Simulation summary

compound  symmetry  case  functional  result
Ge₃SSeTe  Cm  +2.25% shear strain between [010] and [001]  PET-MAD-S 1.6 (machine-learned potential)  total energy per atom referenced to zero strain 1.664 meV/atom; stress in shear 0.921 GPa
orthorhombic ordered W$_{0.25}$Mo$_{0.75}$S$_{2}$  No. 44  -0.5% biaxial strain in the (010) plane  optB88-vdW  total energy per atom referenced to zero strain 0.768 meV/atom; average in-plane normal stress (+ tensile, − compressive) -1.336 GPa
In3P2As  P3m1  -1.5% biaxial strain in the (0001) plane  GFN1-xTB (tight binding)  total energy per atom referenced to zero strain 4.074 meV/atom; average in-plane normal stress (+ tensile, − compressive) -1.634 GPa
3R-molybdenum disulfide  No. 160  +1.5% biaxial strain in the (0001) plane  SevenNet-l3i5+D3(BJ) (machine-learned potential)  total energy per atom referenced to zero strain 6.326 meV/atom; average in-plane normal stress (+ tensile, − compressive) 3.778 GPa
monoclinic SnGe$_{2}$N$_{4}$  No. 11  -1.5% biaxial strain in the (100) plane  r²SCAN  total energy per atom referenced to zero strain 5.687 meV/atom; average in-plane normal stress (+ tensile, − compressive) -4.197 GPa
cubic ordered Si$_{0.125}$Ge$_{0.875}$  No. 215  +2% biaxial strain in the (110) plane  AM05  total energy per atom referenced to zero strain 8.110 meV/atom; average in-plane normal stress (+ tensile, − compressive) 2.808 GPa
delta-molybdenum mononitride  No. 186  +0.5% biaxial strain in the (0001) plane  MACE-MPA-0 (machine-learned potential)  total energy per atom referenced to zero strain 0.770 meV/atom; average in-plane normal stress (+ tensile, − compressive) 2.420 GPa
Mn2PtNi5  P4/mmm  -3% uniaxial strain along [100]  PET-OMat-S (machine-learned potential)  total energy per atom referenced to zero strain 4.931 meV/atom; uniaxial normal stress (compression negative) -4.255 GPa